Computed values

compound; symmetry; theory; result
ScNbMn4; R3m; r2SCAN meta-GGA; "Mn–Mn nearest-neighbor distance 2.50 angstrom; minimum scandium–manganese bond distance d_min 2.87 angstrom; minimum niobium–manganese bond distance d_min 2.96 angstrom"
BiAu3; Pmmn; r2SCAN meta-GGA; bulk resistivity times mean free path along the axis where the product is largest 15.7 ×10⁻¹⁶ Ω m²